First-principles data

compound, system, functional, remark, result
clean (0001) facet of Ru, "reaction AlCl3 → AlCl2* + Cl* at a full inhibitor layer of aniline (bound by aniline → C6H6N* + ½ H2; 1.9 per nm²), less one molecule per cell,, 1.57 nm² cell", optB88-vdW//r2SCAN+rVV10, not checked against measurements, "energy of the transition state with respect to the separated reactants -2.42 eV; reaction barrier from the adsorbed state 0.05 eV; ETS(inhibited) − ETS(uninhibited), each at its best site -0.22 eV; reaction energy from the separated reactants to the adsorbed products -2.78 eV"
a-SiO₂ (4.1 OH/nm²), "reaction O-H* + RuCp2 → O-Ru(C5H5)* + CpH (RuCp2 = bis(cyclopentadienyl)ruthenium) at a full inhibitor layer of acetic acid (bound by AcOH + OH* → C2H3O2* + H2O; 3.4 per nm²), 1.45 nm² cell", optB88-vdW//r2SCAN+rVV10, not checked against measurements; an unconfirmed saddle; one patch of a glass that a learned potential made; the slab has a lower form, "energy of the transition state with respect to the separated reactants 2.29 eV; reaction barrier from the adsorbed state 3.15 eV; ETS(inhibited) − ETS(uninhibited), each at its best site 2.04 eV"
a-Al₂O₃ (7.2 OH/nm²), "reaction O-H* + MoO2Cl2 → O-MoO2Cl* + HCl at a full inhibitor layer of ethanol (bound by EtOH + OH* → C2H5O* + H2O; 5.4 per nm²), less one molecule per cell,, 1.11 nm² cell", rev-vdW-DF2//r2SCAN+rVV10, not checked against measurements; one patch of a glass that a learned potential made; the slab has a lower form, energy of the transition state with respect to the separated reactants -0.15 eV; reaction barrier from the adsorbed state 0.67 eV; reaction energy from the separated reactants to the adsorbed products -0.18 eV; energy of the separated products relative to the separated reactants -0.17 eV
clean (110) facet of W, "reaction [S]* + HfCpCl3 → Cl* + [S]Hf(C5H5)Cl2* (HfCpCl3 = trichloro(cyclopentadienyl)hafnium) at a full inhibitor layer of butanethiol (bound by BuSH → C4H9* + S* + ½ H2; 2.7 per nm²), 1.48 nm² cell", optB88-vdW//r2SCAN+rVV10, not checked against measurements; an unconfirmed saddle; the top may be a constrained point on the way into the layer, energy of the transition state with respect to the separated reactants -0.30 eV; reaction barrier from the adsorbed state 0.60 eV
a-HfO₂ (6.7 OH/nm²), "reaction [C4H7O2]* + HfCp(NMe2)3 → NMe2* + [C4H7O2]Hf(C5H5)(NMe2)2* (HfCp(NMe2)3 = (cyclopentadienyl)tris(dimethylamido)hafnium) at a full inhibitor layer of butanoic acid (bound by nPrCOOH + OH* → C4H7O2* + H2O; 5.0 per nm²), less one molecule per cell,, 1.19 nm² cell", optB88-vdW//r2SCAN+rVV10, "not checked against measurements; from a constrained structure, not a true saddle; one patch of a glass that a learned potential made", energy of the transition state with respect to the separated reactants 2.99 eV; reaction barrier from the adsorbed state 4.25 eV
clean (110) facet of Mo, "reaction Ru(EtCp)2 → Ru(EtCp)* + EtCp* (Ru(EtCp)2 = bis(ethylcyclopentadienyl)ruthenium), 1.12 nm² cell", optB88-vdW//r2SCAN+rVV10, r2SCAN+rVV10 missed its lab check on barriers; a higher saddle may lie on the way; crowded by its periodic images, energy of the transition state with respect to the separated reactants -2.18 eV
clean TiN(100) surface, "reaction [CH3O]* + Ru(tmm)(CO)3 → [CH3O]Ru(tmm)(CO)2* + CO (Ru(tmm)(CO)3 = tricarbonyl(trimethylenemethane)ruthenium) at a full inhibitor layer of trimethoxy(propyl)silane (bound by Si(nPr)(OMe)3 → SiC5H13O2* + CH3O*; 1.7 per nm²), less one molecule per cell,, 1.78 nm² cell", optB88-vdW//r2SCAN+rVV10, "not checked against measurements; a spectator ligand has slipped on or left its metal; from a constrained structure, not a true saddle", energy of the transition state with respect to the separated reactants 0.28 eV; reaction barrier from the adsorbed state 1.81 eV
amorphous Si₃N₄ surface with 4.3 NH₂ nm⁻² and 4.3 NH nm⁻², "reaction RuO4 → RuO4* (in which the surface's Si-N bond parts) at a full inhibitor layer of 2,2,6,6-tetramethyl-3,5-heptanedione (enol) (bound by Hthd + NH2* → C11H19O2* + NH3; 1.7 per nm²), less one molecule per cell,, 1.16 nm² cell", r2SCAN+rVV10, "not checked against measurements; from a constrained structure, not a true saddle; its edge-sharing tetrahedra may be unusually reactive; one patch of a glass that a learned potential made; the reference layer relaxed to a lower form; the slab has a lower form", "energy of the transition state with respect to the separated reactants 3.43 eV; reaction barrier from the adsorbed state 4.21 eV; ETS(inhibited) − ETS(uninhibited), each at its best site 3.02 eV"
clean (111) facet of Cu, "reaction Hf(OtBu)4 → C16H35HfO4* + H* (by C-H scission; Hf(OtBu)4 = tetrakis(tert-butoxo)hafnium) at a full inhibitor layer of butylphosphonic acid (bound by BuPO3H2 → PC4H10O3* + ½ H2; 5.4 per nm²), 1.48 nm² cell", r2SCAN+rVV10, "not checked against measurements; a surface atom is drawn up, over an unknown barrier; from a constrained structure, not a true saddle", "energy of the transition state with respect to the separated reactants 3.05 eV; reaction barrier from the adsorbed state 3.69 eV; ETS(inhibited) − ETS(uninhibited), each at its best site 3.40 eV"